Cd3Mg2S4Se (R3m), biaxial ε∥ = +0.75%, (10-10) plane
functional: r2SCAN meta-GGA
mean atomic volume: 25.1 Å³ per atom

TaCuAl (Imma)
functional: MACE-MPA-0 (machine-learned potential)
min. optical phonon freq. at Γ (imag. as negative): 94.99 1/cm

Cd2Sn3O8 (C2/m)
functional: AM05
mean atomic volume: 13.8 Å³ per atom

PtRhMo2 (Pmmm)
functional: GAM
mean atomic volume: 15.1 Å³ per atom

alpha-magnesium sulfate
functional: r2SCAN meta-GGA
Debye temperature (elastic): 647.0 K

Ta4C3Si (Pmm2)
functional: r2SCAN meta-GGA
N(E) within ~0.2 eV of EF: 0.278 states/eV per atom

Al2GeTe (I-42d)
functional: PET-OMAD-S (machine-learned potential)
bulk modulus: 52 GPa

Sb4Se3 (R-3m), [1-100] axis strained uniaxially by -1%
functional: r²SCAN+D3(BJ)
calculated energy gap: 0.00 eV

lithium thiophosphate (P-43m)
functional: PET-OMAD-S (machine-learned potential)
ΔEf: -0.92 eV atom⁻¹

ScNi2Ge2 (I4/mmm)
functional: HSE06 hybrid DFT
ΔEf: -0.63 eV atom⁻¹

Cs2SnCl4Br2 (I4/mmm)
functional: LAK
ΔEf: -1.78 eV atom⁻¹

In3Al2P2Sb3 (R3m), -1.5% biaxial strain in the (0001) plane
functional: DFT (PBEsol)
mean atomic volume: 28.0 Å³ per atom